Calculated properties

compound & space group & method & remark & formation energy [eV/atom] & measured \\
\hline
ordered W₀.₆Mo₀.₄S₁.₄Se₀.₆ & No. 8 & HSE06+D3(BJ) & doubtful: it includes the strain energy of another functional's geometry & -0.92 & - \\
Ir2Co & I4/mmm & HSE & doubtful: it includes the strain energy of another functional's geometry & -0.02 & - \\
intermetallic Au₅Ag₂ & No. 15 & PET-MAD-S 1.6 (machine-learned potential) & - & -0.02 & - \\
intermetallic Y₃ScAg₂ & No. 123 & PET-OMat-S (machine-learned potential) & - & -0.20 & - \\
intermetallic Pd₂Ni₂Zn₃ & No. 166 & r2SCAN+rVV10 & - & -0.31 & - \\
bixbyite indium sesquioxide & - & SevenNet-l3i5 (machine-learned potential) & - & -1.59 & formation enthalpy -221.3 kcal/mol (298 K) \\
ordered Cs₁.₅Rb₀.₅TeCl₄Br₂ & No. 115 & GGA-PBEsol & - & -1.34 & - \\
intermetallic Rh₅In₆ & No. 71 & HSE & - & -0.63 & - \\